Computed values

S on O's site in rutile SnO2 in P42/mnm (charge +1, spin 1/2, about C2v symmetry, nucleus: Sn with 6 O at 2.06 to 2.10 Å, 3.75 Å from the atom with the most spin, mean of 2 alike) was studied in DD-PBE0 on HSE06 geometries (remark: this charge is never the stable one), where its Voronoi spin population of the atom equals 0.000 electrons.
The V(O)–Y(La) pair in hexagonal La2O3 in P-3m1 (charge +1, spin 1/2, on the O site with 6 La at a mean 2.73 Å, about Cs symmetry, nucleus: La with 7 O at 2.35 to 2.74 Å, 7.33 Å from the atom with the most spin) was studied in DD-PBE0 on HSE06 geometries, where its Voronoi spin population of the atom equals 0.001 electrons.
The Li(i)–N(O) pair in m-HfO2 (charge -1, spin 1/2, on the O site with 4 Hf at a mean 2.20 Å, about C1 symmetry, nucleus: Hf with 7 O at 2.05 to 2.24 Å, 3.41 Å from the atom with the most spin) was studied in HSE (remark: this charge is never the stable one), where its Voronoi spin population of the atom equals 0.024 electrons, its atomic s spin population ρs (PAW sphere) equals 0.001 electrons and its d-orbital spin population in the atom's PAW sphere equals 0.023 electrons.
Within HSE, the La(Al)–La(Al) pair in alpha-Al2O3 (charge +1, spin 1/2, about C1 symmetry, nucleus: Al with 6 O at 1.81 to 1.97 Å, 1.97 Å from the atom with the most spin) is found to have a Voronoi spin population of the atom of 0.003 electrons, an atomic s spin population ρs (PAW sphere) of -0.001 electrons, a local p-channel spin population (PAW-sphere projection) of 0.001 electrons and a d-orbital spin population in the atom's PAW sphere of 0.002 electrons.
The Ge(Si)–Ge(Si) pair in β-Si3N4 (charge -1, spin 1/2, about C1 symmetry, nucleus: Ge with 4 N at 1.87 to 1.93 Å, part of the defect and with the most spin) was studied in r²SCAN on HSE06 geometries (remark: this charge is never the stable one), where its Voronoi spin population of the atom equals 0.347 electrons.
Within r²SCAN on HSE06 geometries, B on Si's site next to P on Si's site in Si2N2O in Cmc21 (charge -1, spin 1/2, about C1 symmetry, nucleus: Si with 1 O at 1.63 Å and 3 N at 1.71 to 1.73 Å, 4.65 Å from the atom with the most spin) (remark: this charge is never the stable one) is found to have a Voronoi spin population of the atom of 0.009 electrons.
The Sc(Si)–Be(Si) pair in 4H-SiC in P6_3mc (4H polytype, charge 0, spin 1/2, on the quasi-cubic site of Si and the quasi-cubic site of Si, about C1 symmetry, nucleus: Si with 3 C at 1.81 to 1.83 Å, 2.93 Å from the atom with the most spin) was studied in PBEsol on HSE06 geometries, where its Voronoi spin population of the atom equals 0.051 electrons.
The Sr(Hf)–Si(Hf) pair in ZrHfO4 in Pc (polar orthorhombic phase, Hf and Zr in alternate (001) planes, charge -1, spin 1/2, about C1 symmetry, nucleus: Si with 4 O at 1.66 to 1.68 Å, part of the defect, 3.02 Å from the atom with the most spin) was studied in r²SCAN on HSE06 geometries (remark: this charge is never the stable one), where its Voronoi spin population of the atom equals -0.002 electrons.
Within r²SCAN on HSE06 geometries, the V(C)–N(C) pair in diamond (C) (charge 0, spin 1/2, about Cs symmetry, nucleus: C with 3 C at 1.49 to 1.51 Å, with the most spin, mean of 2 alike) (remark: may be spin-contaminated) is found to have a Voronoi spin population of the atom of 0.634 electrons.
Within PBEsol on HSE06 geometries, the Fe(i) defect in diamond-cubic Ge (at the measured lattice, charge +1, spin 3/2, about C3v symmetry, nucleus: Ge with 4 Ge at 2.45 to 2.52 Å and 1 Fe at 2.52 Å, 2.52 Å from the atom with the most spin, mean of 3 alike) is found to have a Voronoi spin population of the atom of 0.034 electrons.
The Rh(Zr) defect in monoclinic ZrO2 (charge +1, spin 1, about C1 symmetry, nucleus: Rh with 6 O at 1.82 to 2.14 Å, part of the defect and with the most spin) was studied in HSE, where its Voronoi spin population of the atom equals 1.137 electrons, its atomic s spin population ρs (PAW sphere) equals 0.003 electrons, its d-orbital spin population in the atom's PAW sphere equals 1.123 electrons and its atomic f spin population ρf (PAW sphere) equals 0.001 electrons.
Within HSE, the F(O)–F(O) pair in rutile TiO2 in P4_2/mnm (charge +1, spin 1/2, about C1 symmetry, nucleus: Ti with 6 O at 2.01 to 2.04 Å, with the most spin) (remark: this charge is never the stable one) is found to have a Voronoi spin population of the atom of 0.715 electrons, an atomic s spin population ρs (PAW sphere) of 0.006 electrons, a local p-channel spin population (PAW-sphere projection) of 0.006 electrons and a d-orbital spin population in the atom's PAW sphere of 0.696 electrons.
Within DD-PBE0 on HSE06 geometries, vanadium incorporated on the Zn sublattice in wurtzite ZnO (charge +1, spin 1, about C3v symmetry, nucleus: V with 4 O at 1.91 to 1.92 Å, part of the defect and with the most spin) is found to have a Voronoi spin population of the atom of 1.844 electrons.
Within PBEsol on HSE06 geometries, the Zr(Al)–Hf(Al) pair in wurtzite AlN (charge 0, spin 1, about Cs symmetry, nucleus: Zr with 5 N at 2.09 to 2.79 Å, part of the defect and with the most spin) (remark: the ground state is unsure) is found to have a Voronoi spin population of the atom of 0.708 electrons.
Within PBEsol on HSE06 geometries, the Ca(i) defect in c-Si (charge 0, spin 1, about C3v symmetry, nucleus: Si with 4 Si at 2.34 to 2.36 Å, 4.56 Å from the atom with the most spin, mean of 6 alike) (remark: probably depends on the cell's size) is found to have a Voronoi spin population of the atom of 0.012 electrons.
Al on Si's site next to Hf on Si's site in alpha-quartz SiO2 in P3221 (charge 0, spin 1/2, about C1 symmetry, nucleus: Si with 4 O at 1.60 to 1.62 Å, 4.75 Å from the atom with the most spin) was studied in PBEsol on HSE06 geometries (remark: HSE06, which gave the structure, may spread the hole too far), where its Voronoi spin population of the atom equals 0.000 electrons.